Calculated properties

[r²SCAN] Ta_Ru at the Σ5 (310)[001] STGB of CsCl-type RuAl, substituting for Ru 1.7 Å from the boundary plane, one solute atom per 0.84 nm² (remark: not checked against measurements): impurity segregation energy with respect to a substitutional lattice site in bulk RuAl (negative if bound) = -0.12 eV